According to PET-OMAD-S (machine-learned potential), Ta3Mn (P4/mmm) has a Voigt–Reuss–Hill shear modulus of 53.38 GPa, a modulus of elasticity (Hill average) of 147.2 GPa, a c11 of 266.0 GPa, a c12 of 183.0 GPa, a c13 of 155.6 GPa and a c33 of 295.5 GPa.

At the MACE-MPA-0 (machine-learned potential) level, cubic Nb3Rh (Pm-3n) (+2% (111) biaxial strain, out-of-plane dimension fixed) shows a lowest optical-branch frequency at the BZ center (negative for an imaginary mode) of 94.46 cm⁻¹.

At the rVV10 level, trigonal V2STe3 (P-3m1) shows a heat of formation of -0.4 eV/atom.

According to HSE06+BSE, β-KrF2 (pressure: 0.5 GPa) has an Eb (lowest direct exciton) of 4.230 eV.

At the rSCAN level, Ba2AgAu4As3 (P-4m2) shows an electronic DOS in a window of about ±0.2 eV centered on the Fermi energy of 0.295 states/eV per atom.

According to MS0, cubic ZrNbAl4 (F-43m) (under biaxial strain of -0.5% in the (001) plane) has an electronic DOS in a window of about ±0.2 eV centered on the Fermi energy of 0.356 states/eV per atom, a strain energy of 0.839 meV atom⁻¹ and a mean in-plane stress σ∥ (positive = tensile) of -1.513 GPa.

At the PET-OMat-S (machine-learned potential) level, orthorhombic Fe3Ga (Immm) (uniaxial strain ε = +1% along [010]) (remark: without LO-TO splitting) shows a top zone-centre optical mode of 276 cm⁻¹.

According to HSE06+D3(BJ), monoclinic MgThIBr5 (Cm) has a direction-averaged hole mass mh (harmonic mean) of 1.757 m₀, a Voigt–Reuss–Hill shear modulus of 5.87 GPa, a modulus of elasticity (Hill average) of 15.34 GPa, a highest Gamma-point phonon wavenumber of the calculated cell of 300.6 cm⁻¹, a ΔE_mix vs. P-31m MgThI6 and P-31m MgThBr6 of 3.995 meV atom⁻¹ and a Poisson's ratio νH in the Hill approximation of 0.308.

According to SG4, rhombohedral AuAlS2 (R-3m) has a direction-averaged hole mass mh (harmonic mean) of 0.598 m₀, a Voigt–Reuss–Hill shear modulus of 29.52 GPa, a modulus of elasticity (Hill average) of 79.58 GPa, a c11 of 114.8 GPa and a c12 of 39.18 GPa.

According to DFT-HSE06, monoclinic CaV2O6 (C2/m) has a calculated bandgap energy of 4.6 eV.

According to WC+SOC, trigonal RbK2Br3 (P-3m1) (constrained to the RbK2I3 lattice) has a calculated minimum direct energy gap of 3.728 eV.

At the DFT-r2SCAN level, tetragonal GaAl5P6 (P-4m2) (pressure: 3 GPa) shows a lattice parameter a of 3.830 Å, a c-axis length of 16.22 Å, a volumetric mass density of 2.726 g/cm3, an avg. NN distance rNN of 2.343 Å, a distance from aluminum to the closest atom in its first coordination shell of 2.341 Å and a maximum first-shell bond length around aluminum of 2.345 Å.